DFT results

We ran r²SCAN+rVV10 on H adsorbed on clean Mo(110), coverage 14.3 nm⁻² (lateral cell area of 0.84 nm²) (remark: from a provisional projection) and found that its ICOHP(H-Mo), mean for added H bonded to 3 Mo is -1.59 eV and its average H–Mo ICOBI of added H atoms coordinated to 3 Mo is 0.23.